First-principles data

Formula & Symmetry & System & Functional & Remark & Einstein wavenumber ν̃_E in the stiffest direction with the remaining atoms held fixed [cm-1] & ν̃_E (intermediate-stiffness axis, all other atoms fixed) [cm-1] & Einstein wavenumber along the softest principal axis (all other atoms fixed) [cm-1] \\
\hline
4H-silicon carbide & - & pair made of a P dopant on a Si site and the C self-interstitial, 4H polytype, charge +1, Cs symmetry, atom: the defect's P, with 4 C as neighbours & r2SCAN & the ground state's spin is unsure & 608 & 530 & 488 \\
silicon & - & pair made of substitutional Sb and C at an interstitial site, charge -1, Cs symmetry, atom: the defect's C, with 3 Si as neighbours & r2SCAN & - & 934 & 753 & 225 \\
baddeleyite-type hafnium dioxide & - & pair made of a Si dopant on a Hf site and Cu at an interstitial site, charge +3, C1 symmetry, atom: the defect's Si, with 5 O and 1 Cu as neighbours & r2SCAN & - & 585 & 553 & 457 \\
α-quartz SiO2 & P3221 & C on O's site next to interstitial Cu, charge 0, C1 symmetry, atom: the defect's C, with 2 Si and 1 Cu as neighbours & r2SCAN & - & 1066 & 725 & 416 \\
beta-silicon nitride & P6$_3$/m, no. 176 & Al dopant on a Si site, charge -1, Cs symmetry, atom: the defect's Al, with 4 N as neighbours & r2SCAN & - & 542 & 516 & 490 \\